Simulation summary

Crystal	Case	Method	Remark	Binding energy Eb of the ruthenium 3d5/2 level with respect to the Fermi energy after calibration to one experimental line [eV]	Ru 3d5/2 chemical shift referenced to the substrate's own Ru 3d5/2 line [eV]	Initial-state contribution to the substrate-referenced ruthenium 3d5/2 binding-energy shift [eV]	Ru 3d5/2 core-level shift from the substrate line (final-state part only) [eV]
Ru(0001)-(2×2) with 0.25 ML of O in hcp sites	surface Ru atom (bonded to 9 Ru, and to O and C of the adsorbate; 1.2 Å below the adsorbate-free surface's top heavy atom; one of 2 alike) beside reacted W(CO)6 (split into C5O5W (on Ru) and CO (on Ru)), surface coverage 0.99 nm⁻²	r²SCAN ΔSCF on r²SCAN+rVV10 geometries	its lab check passed, but had no case like this; other products may be lower	279.82	-0.17	-0.16	-0.01